According to ωB97M-V//ωB97X-D3(BJ), gaseous Ru(allyl)I(CO)3 (name: (allyl)tricarbonyliodoruthenium) has a Ru 4d share of the extra electron's orbital in the rearranged anion of 40 %, a C 2p share of the extra electron's orbital in the rearranged anion of 24 %, a C 2s share of the extra electron's orbital in the rearranged anion of 12 %, a I 5p share of the extra electron's orbital in the rearranged anion of 8 %, a O 2p share of the extra electron's orbital in the rearranged anion of 8 % and a share of the extra electron's orbital in the rearranged anion that lies outside the free atoms' occupied shells of 7 %.